First-principles data

near-interface V_O, monoclinic ZrO2(001) on amorphous SiO2 (interface 2, depth 4.6 Å into a-SiO2, 2 silicon neighbors) was studied in HSE (remark: one site in one model; a metastable level; not converged with the cell's size; this method missed its lab check), where its VBM-referenced vertical level of monoclinic ZrO2, charge +2 to +1 equals 5.34 eV, its relaxation energy after the vertical transition from charge +2 to +1 equals 2.25 eV, its VBM-referenced vertical level of monoclinic ZrO2, charge +1 to +2 equals 0.78 eV, its relaxation energy after the vertical transition from charge +1 to +2 equals 2.31 eV and its ΔQ between the relaxed geometries of charge states +2 and +1 equals 4.1 amu^½ Å.